Simulation summary

ZrSnS₂Te₂ in P3m1, #156 by r2SCAN+D3(BJ) -> density of states N(E) averaged over approximately E_F ± 0.2 eV 0.162 states/eV per atom
Sn₃Si₅ (tin silicide) in Cm, #8 by DFT (r2SCAN) -> lattice constant a 13.75 Å, lattice constant b 4.141 Å, lattice constant c 7.179 Å, mass density 4.091 g/cc, avg. NN distance r_NN 2.448 Å, angle between the a and c axes of the conventional cell 99.57 °
MgCd₂HgS₄ (magnesium cadmium mercury sulfide) in I4̄2m, #121, -0.5% biaxial strain parallel to (001) by B3LYP+SOC -> computed bandgap 2.45 eV
ZrMo₃Se₂Te₆ in P3m1, #156 by r2SCAN+rVV10 -> lowest q = 0 optical phonon frequency ν_opt (minus sign if imaginary) 13.66 1/cm